Computed values

SiF4 (space group I-43m) (energy: 28.3) was studied in Cantera, where its retention temperature equals 89 K, its sublimation temperature at 1 bar equals 156 K and its enthalpy of sublimation at 1 bar equals 25.6 kJ/mol.